Simulation summary

Calculations on tetragonal ZrOS (-0.75% biaxial strain in the (001) plane) with PBE (remark: doubtful) yield a mean high-frequency relative permittivity of 10.29 and a n$_{∞}$ (orientational average) of 3.208.

With PBEsol, we obtain for tetragonal BaTe$_{3}$ [P-42$_{1}$m, tetragonal] (remark: doubtful) a mean high-frequency relative permittivity of 18.98 and a n$_{∞}$ (orientational average) of 4.357.

With PBE, we obtain for trigonal CdZnSe$_{2}$ [P3m1, trigonal] (remark: doubtful) a mean high-frequency relative permittivity of 7.933.

Calculations on AlN [Fm-3m] (at 3 GPa) with r2SCAN yield a mean high-frequency relative permittivity of 4.722. In the lab, AlN (P63mc) at ambient pressure shows an electronic permittivity of 4.6.

Calculations on monoclinic Al$_{4}$Se$_{3}$S [Pm, monoclinic] with PBE+D3(BJ) (remark: doubtful) yield a mean high-frequency relative permittivity of 6.607 and a n$_{∞}$ (orientational average) of 2.570.

With PBE, we obtain for tetragonal Pb$_{2}$AlNbO$_{6}$ [P4/mmm, tetragonal] (+2% biaxial strain in the (001) plane) (remark: doubtful) a mean high-frequency relative permittivity of 7.088.

With PBEsol, we obtain for tetragonal Zn$_{2}$SeTe [P-4m2, tetragonal] (remark: doubtful) a mean high-frequency relative permittivity of 8.640 and a n$_{∞}$ (orientational average) of 2.939.

With PBE, we obtain for orthorhombic OsP$_{2}$ [Pnnm, orthorhombic] (on the lattice of OsAs2) (remark: doubtful) a mean high-frequency relative permittivity of 20.99.